DFT results

formula & space group & method & enthalpy of mixing ΔH$_{mix}$ from the C2 end members In$_2$S$_2$Se and In$_2$S$_2$Te [meV/atom] \\
\hline
In$_4$S$_4$TeSe & P1 & PBE & 1.743 \\